Simulation summary

[r2SCAN meta-GGA] a Si vacancy with added 2 H near the interface of amorphous SiO2 on amorphous InGaZnO4, 1.8 Å into the amorphous SiO2 from interface 1 (remark: one site in one model; includes a wider rearrangement of the stack; an unsure charge correction; the same calculation in HSE06 missed its lab check): thermodynamic transition level ε(0/-2) relative to the valence band maximum of amorphous InGaZnO4 = 0.92 eV
[HISS] substitutional W on an Ga site with added H near the amorphous HfO2/amorphous InGaZnO4 interface, 1.4 Å deep in a-InGaZnO4, measured from interface 1 (remark: one site in one model; one charge is only metastable; the glass itself may hold the carrier; includes a wider rearrangement of the stack; an unsure charge correction; not checked against measurements): thermodynamic transition level ε(+4/+3) relative to the valence band maximum of amorphous InGaZnO4 = 4.38 eV, thermodynamic transition level ε(+4/+2) relative to the valence band maximum of amorphous InGaZnO4 = 3.76 eV
[TASK] C on O's site near the interface of amorphous Al2O3 on amorphous InGaZnO4, 6.3 Å into the amorphous InGaZnO4 from interface 2 (remark: one site in one model; one charge is only metastable; the defect moves or rebonds away from this site; includes a wider rearrangement of the stack; an unsure charge correction; its depth differs with its charge; the same calculation in HSE06 missed its lab check): thermodynamic transition level ε(+6/+4) relative to the valence band maximum of amorphous InGaZnO4 = 4.06 eV